Calculated properties

crystal  space group  case  theory  enthalpy with the I-43d phase taken as zero [meV/atom]
gamma-Si3N4  Fd-3m  at 20 GPa  GFN1-xTB (tight binding)  -201.5